formula & space group & case & method & remark & result \\
\hline
Au3ZnGa2 & P4/mmm & - & HSE06 hybrid DFT & - & formation energy from the elements -0.1 eV/atom \\
MgSc$_{2}$Co$_{2}$ & Immm & under an applied pressure of 1.5 GPa & HSE06 hybrid DFT & - & DOS within ~0.2 eV of E$_{F}$ 0.381 states/eV per atom \\
Ba$_{2}$SrMg$_{2}$As$_{4}$ & C2/m & - & rev-vdW-DF2 & - & calculated electronic band gap 0.0 eV \\
ordered Zr$_{0.5}$Ti$_{0.5}$Cl$_{3}$ & Fm-3m & - & SevenNet-l3i5 (machine-learned potential) & not the ground state & VRH shear modulus G 20.48 GPa; Young's modulus (Voigt–Reuss–Hill average) 52.65 GPa; elastic constant C$_{11}$ 102.4 GPa; elastic constant C$_{12}$ 10.20 GPa; elastic constant C$_{44}$ 11.05 GPa; highest Gamma-point phonon wavenumber of the calculated cell 327.6 cm^-1 \\
NbVSe$_{5}$ & C2 & - & HSE06 hybrid DFT & - & cell volume per atom 24 A^3/atom \\
InGaSbAs & P4/nmm & - & r2SCAN meta-GGA & doubtful & DOS within ~0.2 eV of E$_{F}$ 0.328 states/eV per atom \\
Ti$_{2}$MoPd & Fm-3m & - & HSE12s & - & calculated electronic band gap 0.0 eV \\
ordered Ba$_{2}$As$_{0.5}$P$_{0.5}$ & P4/mmm & - & HSE06 hybrid DFT & - & compression modulus 29 GPa \\
ordered Hf$_{0.25}$Zr$_{0.5}$Ti$_{0.25}$O$_{2}$ & P-42m & (100)-plane biaxial strain: +1% & RS-DDH & - & calculated electronic band gap 5.4 eV \\
GaAsSSe$_{3}$ & P1 & - & PET-MAD-S 1.6 (machine-learned potential) & - & cell volume per atom 27 A^3/atom \\
IrAgCu$_{3}$ & Cm & (001)-plane biaxial strain: +2.4% & HSE12s & - & calculated electronic band gap 0.0 eV \\
TiNiPtAl & F-43m & under an applied pressure of 8 GPa & HSE06 hybrid DFT & - & DOS within ~0.2 eV of E$_{F}$ 0.555 states/eV per atom; mean Fermi velocity ⟨v$_{F}$⟩ 4.227 10⁵ m/s \\
WTi$_{4}$ & C2/m & - & HSE06 hybrid DFT & - & minimum optical phonon frequency ω$_{min}$ at the Γ point (imaginary modes negative) 108.5 cm^-1 \\
AgZrRuRh & F-43m & - & DFT-LDA & - & formation energy from the elements -0.2 eV/atom \\
Cd$_{2}$SiS$_{4}$ & I-42m & +3% [100] uniaxial strain, lateral dimensions fixed & DFT-LDA & - & calculated electronic band gap 2.0 eV \\
LaMoN2 & P4/mmm & - & PET-OMat-S (machine-learned potential) & - & compression modulus 177 GPa \\
CaLuSeS & R3m & - & HSE12s & - & DOS within ~0.2 eV of E$_{F}$ 0.299 states/eV per atom; mean Fermi velocity ⟨v$_{F}$⟩ 7.051 10⁵ m/s \\
CaWO4 & I41/a & -1.5% uniaxial strain along [001] & OFR2 & - & strain-induced change in total energy 1.241 meV atom⁻¹; uniaxial stress (+ tensile, − compressive) -1.758 GPa \\
LiRuCl6 & R-3 & - & SevenNet-l3i5 (machine-learned potential) & not the ground state & compression modulus 12 GPa \\
SrV$_{2}$O$_{6}$ (strontium metavanadate) & C2/m & under an applied pressure of 4 GPa & r2SCAN meta-GGA & without LO-TO splitting & highest Γ-point phonon frequency 928 cm^-1 \\
Ba$_{3}$Ca$_{3}$Bi$_{2}$SbH$_{3}$ & R32 & - & r2SCAN+rVV10 & doubtful: it includes the strain energy of another functional's geometry & formation energy from the elements -1.0 eV/atom \\
CdSn$_{2}$I$_{6}$ & C2/m & - & DFT-LDA & - & calculated direct band gap 1.844 eV \\
Cs2PoBrCl5 & I4mm & +3% (100) biaxial strain & r2SCAN+D3(BJ)-ATM & - & cell volume per atom 35 A^3/atom \\
Rb$_{2}$KAu$_{3}$Bi$_{2}$ & R-3m & under an applied pressure of 3 GPa & vdW-DF-cx & - & cell volume per atom 29 A^3/atom \\
LiO (lithium peroxide) & P-6m2 & - & DFT (PBEsol) & - & ΔE (vs. C2/m phase) 9.56 meV atom⁻¹ \\
TaW$_{2}$Mo & Immm & under an applied pressure of 8 GPa & DFT-LDA & - & DOS within ~0.2 eV of E$_{F}$ 0.389 states/eV per atom; mean Fermi velocity ⟨v$_{F}$⟩ 8.232 10⁵ m/s \\
wurtzite GaN & P63mc & +4.5% shear strain between [1-100] and [11-20] & PET-MAD-S 1.6 (machine-learned potential) & - & strain-induced change in total energy 7.847 meV atom⁻¹; shearing stress 4.962 GPa \\
CsPN2 & Fd-3m & - & HSE06 hybrid DFT & - & calculated direct band gap 4.301 eV \\
RbLiGeF$_{6}$ & P312 & - & r2SCAN meta-GGA & without LO-TO splitting & highest Γ-point phonon frequency 612 cm^-1 \\
Sr$_{2}$CoAuO & P4/mmm & - & r2SCAN meta-GGA & - & formation energy from the elements -1.1 eV/atom \\
Rb$_{2}$NaScCl$_{6}$ & Fm-3m & - & evGW0@r2SCAN & - & threshold energy for strong absorption (10 per micrometer) 8.398 eV; optical reflectance for 589 nm light 4.931 %; 589 nm refractive index 1.571; k (589 nm) 0.000; 193 nm refractive index 1.716; k (193 nm) 0.000 \\
Hg$_{3}$SnS$_{2}$Te$_{2}$ & P3m1 & under an applied pressure of 6 GPa & PET-OMat-S (machine-learned potential) & - & cell volume per atom 29 A^3/atom \\